We ran DFT (r2SCAN) on an arsenic-for-sulfur substitution (site 1 of 2) in rhombohedral Cd7S4Se3 in R3, rhombohedral (1 in 8) (remark: doubtful) and found that its total magnetic moment per cell is 1 μB and its maximum atom-resolved spin moment is 0.174 μB.

When a rhodium-for-beryllium substitution in zincblende BeS in F-43m, cubic (1 in 27) is calculated with DFT (r2SCAN), the total magnetic moment per cell is 3 μB and the maximum atom-resolved spin moment is 1.576 μB.